Within DFT (r2SCAN), Hf3SnTe4 [I4mm] (remark: doubtful: it includes the strain energy of another functional's geometry) is found to have an energy of mixing from HfTe and SnTe in the P4/nmm structure of 122.9 meV/atom.